DFT (r2SCAN) gives tetragonal Rh5Ga4Al in P4/mmm a nearest neighbours (Rh–Al) of 2.59 Å and a nearest neighbours (Rh–Ga) of 2.60 Å.
DFT (r2SCAN) predicts that rhombohedral CaTi4(AsO4)6 in R-3 has a nearest neighbours (As–O) of 1.68 Å, a nearest neighbours (Ti–O) of 1.87 Å and a nearest neighbours (Ca–O) of 2.42 Å.
r²SCAN+U predicts that orthorhombic CuPt2RhO6 in Cmmm has a nearest neighbours (Rh–O) of 1.93 Å, a nearest neighbours (Pt–O) of 2.00 Å and a nearest neighbours (Cu–O) of 2.13 Å.
r²SCAN+U gives tetragonal Ba2LuUO6 in I4/m a nearest neighbours (U–O) of 2.16 Å, a nearest neighbours (Lu–O) of 2.21 Å and a nearest neighbours (Ba–O) of 2.80 Å.
DFT (r2SCAN) gives rhombohedral Sc8OS3 in R-3m a nearest neighbours (Sc–O) of 2.30 Å and a nearest neighbours (Sc–S) of 2.49 Å.
DFT (r2SCAN) predicts that tetragonal CoAl2 in P4/mmm has a nearest neighbours (Co–Al) of 2.43 Å.
DFT (r2SCAN) gives monoclinic Ba3Sn2Ge4 in C2/m a nearest neighbours (Ge–Ge) of 2.57 Å, a nearest neighbours (Sn–Ge) of 2.78 Å and a nearest neighbours (Ba–Ge) of 3.31 Å.
DFT (r2SCAN) predicts that orthorhombic Hf5Ti5Sn6 in Amm2 has a nearest neighbours (Ti–Ti) of 2.75 Å, a nearest neighbours (Ti–Sn) of 2.79 Å and a nearest neighbours (Hf–Sn) of 2.86 Å.
r²SCAN+U+rVV10 gives trigonal NaTl3Mn2Br9 in P-3m1 a nearest neighbours (Mn–Br) of 2.54 Å, a nearest neighbours (Na–Br) of 2.75 Å and a nearest neighbours (Tl–Br) of 3.58 Å.
DFT (r2SCAN) gives Heusler Ru2HfAl a nearest neighbours (Ru–Al) of 2.70 Å and a nearest neighbours (Ru–Hf) of 2.70 Å.
DFT (r2SCAN) gives orthorhombic CaPt3Al5 in Pnma a nearest neighbours (Pt–Al) of 2.46 Å and a nearest neighbours (Ca–Al) of 3.18 Å.
r²SCAN+rVV10 gives CoSn3Te in P21 a nearest neighbours (Co–Sn) of 2.47 Å and a nearest neighbours (Co–Te) of 2.53 Å.
DFT (r2SCAN) predicts that tetragonal MgPd15Sb4 in P4/mmm has a nearest neighbours (Pd–Sb) of 2.73 Å, a nearest neighbours (Mg–Pd) of 2.80 Å and a nearest neighbours (Pd–Pd) of 2.80 Å.
r²SCAN+U predicts that triclinic NiNb2O6 in P1 has a nearest neighbours (Nb–O) of 1.87 Å and a nearest neighbours (Ni–O) of 2.02 Å.
r²SCAN+rVV10 gives monoclinic C12H20O5 in C2 a nearest neighbours (H–O) of 0.98 Å, a nearest neighbours (C–H) of 1.09 Å and a nearest neighbours (C–O) of 1.21 Å.
DFT (r2SCAN) gives orthorhombic Ta5Al in Cmmm a nearest neighbours (Ta–Ta) of 2.79 Å and a nearest neighbours (Ta–Al) of 2.84 Å.
DFT (r2SCAN) predicts that Fe5Rh in Cmmm has a nearest neighbours (Fe–Fe) of 2.49 Å and a nearest neighbours (Fe–Rh) of 2.52 Å.
DFT (r2SCAN) gives orthorhombic YbY2RhPd2Pb3 in Amm2 a nearest neighbours (Rh–Pb) of 2.81 Å, a nearest neighbours (Pd–Pb) of 2.89 Å, a nearest neighbours (Y–Pd) of 3.03 Å and a nearest neighbours (Yb–Pd) of 3.08 Å.
DFT (r2SCAN) gives NpO(PO4) in Pnma a nearest neighbours (P–O) of 1.53 Å and a nearest neighbours (Np–O) of 2.04 Å.
DFT (r2SCAN) predicts that monoclinic Ca8PdPt2 in Cm has a nearest neighbours (Ca–Pt) of 2.87 Å and a nearest neighbours (Ca–Pd) of 3.02 Å.
DFT (r2SCAN) predicts that orthorhombic La3Ni2Pt2Ge4 in Immm has a nearest neighbours (Ni–Ge) of 2.38 Å, a nearest neighbours (Pt–Ge) of 2.48 Å, a nearest neighbours (La–Ni) of 3.21 Å and a nearest neighbours (La–Pt) of 3.25 Å.
r²SCAN+rVV10 gives C6H2Cl2INO2 in Pnma a nearest neighbours (C–H) of 1.08 Å, a nearest neighbours (O–N) of 1.22 Å, a nearest neighbours (C–C) of 1.38 Å, a nearest neighbours (C–Cl) of 1.72 Å and a nearest neighbours (C–I) of 2.08 Å.
DFT (r2SCAN) predicts that monoclinic HgNpGe2O8 in C2/m has a nearest neighbours (Ge–O) of 1.72 Å, a nearest neighbours (Hg–O) of 1.99 Å and a nearest neighbours (Np–O) of 2.02 Å.
r²SCAN+rVV10 predicts that BaAmCl6 in R-3 has a nearest neighbours (Am–Cl) of 2.60 Å and a nearest neighbours (Ba–Cl) of 3.08 Å.